{"formula": "Sb(TeO3)F", "sg": "P21", "xc": "G0W0 with spin-orbit coupling", "calculated energy band gap [eV]": 5.10}
{"formula": "Mg₁₅H₂₂F₈", "sg": "C2/m, monoclinic", "xc": "HSE06", "calculated energy band gap [eV]": 5.80}
{"formula": "YSnSbO₆", "sg": "P312, trigonal", "xc": "HSE06", "calculated energy band gap [eV]": 5.06}
{"formula": "GeTe₃I₂", "sg": "P3̄m1, trigonal", "case": "start: r²SCAN", "xc": "GW (G0W0 from r2SCAN)", "calculated energy band gap [eV]": 1.10}
{"formula": "CsRb₃NaH₅", "sg": "P4/nmm, tetragonal", "xc": "HSE06", "calculated energy band gap [eV]": 3.65}
{"formula": "Ac2NbO4N", "sg": "Pnma", "xc": "HSE06", "calculated energy band gap [eV]": 3.66}
{"formula": "Sr₂UN₃Cl", "sg": "P6₃/mmc, hexagonal", "xc": "HSE06", "calculated energy band gap [eV]": 2.09}
{"formula": "ReP3", "sg": "Pnma", "xc": "HSE06", "calculated energy band gap [eV]": 0.55}
{"formula": "Ba₄Ti₃SnO₁₂", "sg": "R3m, rhombohedral", "xc": "r2SCAN+rVV10", "calculated energy band gap [eV]": 3.19}
{"formula": "Na₂GaAlSi₂O₈", "sg": "P4̄, tetragonal", "xc": "HSE06", "calculated energy band gap [eV]": 6.35}
{"formula": "W₂O₃(BO₃)₂", "sg": "Pba2, orthorhombic", "xc": "HSE06", "calculated energy band gap [eV]": 3.88}
{"formula": "B₂TeO₆", "sg": "P1̄, triclinic", "xc": "r2SCAN+rVV10", "calculated energy band gap [eV]": 3.89}